With rev-vdW-DF2, we obtain for an ordered monolayer of the thiol C12H26S (R-SH → RS* + ½ H2, R = dodecyl) on bare (100)-oriented copper surface (grafting density 4.51 molecules/nm², 2 per simulation cell) (remark: not checked against measurements) a work function of the uncoated surface of 4.81 eV.